DFT results

## Cs1 K1 Mg4 P4 Rb2 in I4mm, +1% isotropic strain within the (100) plane
DFT (r2SCAN) results
energy relative to the unstrained cell: 1.063 meV/atom
mean in-plane stress, positive in tension: 0.606 GPa

## Tl2CdZnF6 in P4/mmm, -1.2% biaxial strain in the (001) plane
SevenNet-0 (machine-learned potential) results
volume: 16.4 Å³ per atom